Simulation summary

| compound | symmetry | system | functional | remark | result | experiment |
|---|---|---|---|---|---|---|
| tetragonal YNbO4 | I41/a | - | DFT (LDA) | doubtful: it includes the strain energy of another functional's geometry | formation energy -3.58 eV/atom | - |
| HfZr2TiO8 | Pm | +3% biaxial strain in the (001) plane, other dimensions held | MACE-MPA-0+D3(BJ) (machine-learned potential) | - | strain-induced change in total energy 26.20 meV/atom; direction-averaged in-plane stress σ_ip (positive for tension) 6.447 GPa | - |
| Ba2Sc2O5 | P4/mmm | at 3 GPa | DFT-PBEsol | - | cell volume per atom 15.0 A^3/atom | - |
| Sc2S3 | R-3 | at 1 GPa | SCAN+rVV10 | - | computed E_g 1.78 eV | Sc2S3 (Fddd) at ambient pressure: band gap = 2.8 eV |
| Fe6Ga2C | P4/mmm | - | HSE12s | - | magnetization M 1.99 Bohr magnetons per atom | - |
| Pb7Se5Te2 | R-3m | - | TASK | - | electron effective mass m* 0.25 mₑ | - |
| Bi-I | - | - | DFT-PBEsol | - | cell length a 4.519 Å; lattice constant c 11.74 Å; theoretical density 10.02 g/cm³; mean NN distance 3.074 Å; mean nearest-neighbour (NN) distance of bismuth for a coordination number of 6 3.273 Å | a = 4.56, c = 11.87 Å (single crystal), density = 9.8 g/cm³ (native bismuth) |
| WRu3C4 | R3m | - | DFT-PBEsol | - | elastic Debye temperature θ_D 323.5 K | - |
| In3Ga2P5 | I-4m2 | - | GFN1-xTB (tight binding) | without LO-TO splitting | ω_max(Γ) 371 cm-1 | - |
| K3In2Br5 | I4/mmm | +1.12% shear strain between [110] and [001] | TASK | doubtful: the differences between the cells may be largely numerical noise or rounding | computed E_g 3.44 eV | - |
| CdSnTeO6 | P312 | - | DFT-r2SCAN | without LO-TO splitting | ω_max(Γ) 684 cm-1 | - |
| TiNbRu3Ga | Amm2 | - | HSEsol | - | cell volume per atom 14.1 A^3/atom | - |